Computed values

ωB97M-V/SMD//B3LYP-D4 with no outer waters predicts that the aqueous equilibrium [Fe(H3SiO4)(H2O)5]⁺ + H3SiO4⁻ ⇌ [Fe(H3SiO4)2(H2O)4] + H2O (ligand, in any protonation state: silicate) (remark: this method missed its lab check; the method's mean absolute error on like measurements is 9.3 log units) has a log10 of the binding constant at 25 °C of 7.0 and a standard Gibbs energy of reaction at 25 °C of -40.0 kJ/mol.

rev-vdW-DF2 predicts that the reaction AlH(CH3)2* → AlH(CH3)* + CH3* on Al-terminated γ-TiAl(110) precovered with 10.2 CH3 per nm² (cell cross-section 1.37 nm^2) (remark: this method missed its lab check on clean surfaces' barriers; the layer has a lower arrangement that the search missed; the surface itself rearranges; the layer rearranges into a higher form than its reference, and a lower one may exist; may include a further rebuilding of the surface; it binds differently on the clean surface; the clean surface's value is doubtful) has an energy of the transition state less that on the clean surface, both relative to the gas of 3.71 eV.

r2SCAN predicts that Co in P63/mmc, hexagonal (uniaxial tension along [0001] superimposed on a constant hydrostatic tensile stress of 2 GPa, other stress components relaxed, stress and strain relative to the hydrostatic state) has a true tensile stress (at 1% tensile strain) of 3.07 GPa, a true tensile stress (at 2.5% tensile strain) of 7.60 GPa, a true tensile stress (at 5% tensile strain) of 14.2 GPa, a true tensile stress (at 7.5% tensile strain) of 19.5 GPa and a true tensile stress (at 10% tensile strain) of 23.6 GPa.

r²SCAN on HSE06 geometries gives the scandium–scandium complex (Sc_Mg–Sc_Mg) in MgO (magnesium oxide) (charge +1, spin 1/2, about D2h symmetry, nucleus: Sc with 6 O at 2.11 to 2.17 Å, part of the defect and with the most spin, mean of 2 alike) a net spin on the atom (in its Voronoi cell) of 0.396 electrons.

PBEsol ΔSCF on r²SCAN+rVV10 geometries gives a surface Hf atom (bonded to 6 O, and to Cl of the adsorbate; 1.5 Å below the adsorbate-free surface's top heavy atom) beside intact adsorbed SiCl2 on monoclinic HfO2(-111) hydroxylated to 2.3 bridged and 2.3 terminal OH groups/nm² (coverage = 0.76/nm2) (remark: its lab check passed, but had no case like this; at best metastable, as a reacted form is lower; less sure, as electrons probably drifted into a level that the hole pulls down; less sure for a transition metal in a compound) a core-level Hf 4f7/2 binding-energy shift (relative to the substrate's own line) of 0.20 eV.

BEEF-vdW on rev-vdW-DF2 geometries predicts that an ordered monolayer of the phosphonic acid C8H19O3P (R-PO(OH)2 → RPO3H* + ½ H2, R = octyl) on unmodified nickel (111) (Γ = 3.85 molecules nm⁻², 1/cell) (remark: not checked against measurements) has a reaction energy per molecule (from the uncoated surface and the gas, negative if favourable) of -1.39 eV and a work function of the uncoated surface of 5.28 eV.

r2SCAN gives the V_Zr–C complex in ZrSi2 (zirconium silicide) in Cmcm, orthorhombic (C neighbouring 3 Si and 1 Zr, vacancy creation included, C from CH4 precursor giving off H2, Zr removed to its elemental phase) (remark: not checked against measurements) a solution energy (without zero-point energy) of 6.46 eV and a solution energy (with zero-point energy) of 5.91 eV.

r2SCAN predicts that Si on As's site next to a vacancy of As in zinc-blende GaAs in F-43m (net spin 0 μB at charge +2 and 1 μB at charge +1) (remark: one charge is never the lowest (negative U); such barriers missed their lab check, and real ones can be far lower) has a classical capture barrier from the configuration-coordinate curves (hole capture at charge +1) of 0.05 eV and a Marcus capture barrier (hole capture at charge +1) of 0.03 eV.